Calculations on La4AsPTe2 (Pmm2) (-1% biaxial strain in the (001) plane) with optB86b-vdW yield a mean density of states in a window of roughly ±0.2 eV centred on E<sub>F</sub> of 0.380 states/eV per atom.
With HSE06+D3, we obtain for triclinic C<sub>20</sub>H<sub>17</sub>N<sub>3</sub>O<sub>3</sub> (No. 1) (at 2 GPa) (remark: doubtful) a direction-averaged hole mass m<sub>h</sub> (harmonic mean) of 3.396 m_0.
Calculations on rhombohedral AsBiTe<sub>3</sub> (No. 160) with RPA@r2SCAN yield a formation enthalpy of -0.09 eV/atom.
Calculations on Ga4S4SeTe (C2/m) (at 12 GPa) with LDA yield a calculated bandgap energy of 0.00 eV.
With HSE06+D3, we obtain for monoclinic Br<sub>2</sub>H<sub>2</sub>Si (No. 15) (at 2 GPa) a d<sub>max</sub> from Br to its first coordination shell of 2.212 Å and a change in cell volume of -21.12 %.
With r2SCAN, we obtain for tetragonal OTa (No. 119) (on the lattice of VO) (remark: doubtful) a mean density of states in a window of roughly ±0.4 eV centred on E<sub>F</sub> of 0.789 states/eV per atom.
Calculations on tetragonal TaV<sub>8</sub> (No. 139) (+1.5% biaxial strain in the (001) plane) with PBEsol yield a mean density of states in a window of roughly ±0.2 eV centred on E<sub>F</sub> of 1.646 states/eV per atom, an energy relative to the unstrained structure of 5.038 meV per atom and a ⟨σ<sub>∥</sub>⟩ (tension positive) of 4.060 GPa.
Calculations on orthorhombic Fe<sub>5</sub>PdPt<sub>6</sub> (No. 71) with SevenNet-l3i5 (machine-learned potential) yield a formation enthalpy of -0.25 eV/atom.
With AM05, we obtain for WCo4Ti5 (P4/mmm) a calculated bandgap energy of 0.00 eV.
Calculations on monoclinic CdGa<sub>2</sub>Ni<sub>6</sub> (No. 12) with r2SCAN yield a Cd-site bond length averaged over the 10 nearest neighbours of 2.571 Å.
In the lab, unstrained NbAl3 (phase not stated) shows a band gap of 0 eV (metallic, no gap). With HSE06, we obtain for D022 NbAl3 (I4/mmm) (+1.5% shear strain between [100] and [001]) a calculated bandgap energy of 0.00 eV.
Calculations on MgCdSeTe (R3m) (+2% biaxial strain in the (10-10) plane, other dimensions held) with r2SCAN yield an energy relative to the unstrained structure of 6.853 meV per atom and a ⟨σ<sub>∥</sub>⟩ (tension positive) of 1.834 GPa.
With r2SCAN, we obtain for trigonal Ag<sub>8</sub>Li (No. 164) (-1.5% uniaxial strain along [0001]) an average volume per atom of 16.9 Å³ per atom.
With PET-OMat-S (machine-learned potential), we obtain for tetragonal AlFe<sub>6</sub>Si (No. 123) an elastic stiffness coefficient c<sub>44</sub> of 118.0 GPa and a Hill-averaged Poisson ratio of 0.326.
With LDA, we obtain for CClF3 (Cmc21) (at 6 GPa) an average volume per atom of 11.2 Å³ per atom.
With r2SCAN, we obtain for orthorhombic ordered Mg<sub>0.5</sub>Zn<sub>0.5</sub>Se (No. 39) a calculated bandgap energy of 2.55 eV.
Calculations on orthorhombic Hf<sub>3</sub>N<sub>8</sub>Ta<sub>5</sub> (No. 38) with HSE06 yield a calculated bandgap energy of 0.00 eV.
With PET-MAD-S 1.6 (machine-learned potential), we obtain for tetragonal At<sub>2</sub>Cl<sub>2</sub>Cs<sub>2</sub>Sn (No. 139) (remark: without LO-TO splitting) a highest optical phonon frequency at Γ of 109 1/cm.
Calculations on Si6Sn5 (C2/c) with SG4 (remark: doubtful: it includes the strain energy of another functional's geometry) yield a formation enthalpy of 0.19 eV/atom.
Calculations on monoclinic CaMg<sub>5</sub>Se<sub>6</sub> (No. 12) (+1.6% biaxial strain in the (100) plane) with HSE06 yield an average volume per atom of 21.8 Å³ per atom.
Calculations on famatinite Cu<sub>3</sub>S<sub>4</sub>Sb (No. 121) (+1.6% uniaxial strain along [110]) with PET-MAD-S 1.6 (machine-learned potential) yield an energy relative to the unstrained structure of 1.173 meV per atom and a uniaxial stress (+ tensile, − compressive) of 1.227 GPa.
With rVV10, we obtain for monoclinic C<sub>7</sub>H<sub>8</sub>N<sub>4</sub>S (No. 4) (-3% biaxial strain in the (001) plane, other dimensions held) an energy relative to the unstrained structure of 2.235 meV per atom and a ⟨σ<sub>∥</sub>⟩ (tension positive) of -1.427 GPa.
Calculations on tetragonal InNi<sub>2</sub>Sn<sub>3</sub> (No. 132) with PET-OMat-S (machine-learned potential) yield a bulk modulus B of 77 GPa.
Calculations on tetragonal ordered Sn<sub>0.25</sub>Ge<sub>0.5</sub>Si<sub>0.25</sub>O<sub>2</sub> (No. 81) with HSE06 yield a calculated direct gap E<sub>g</sub>,dir of 5.116 eV and a median of the optical transition energies of 11.70 eV.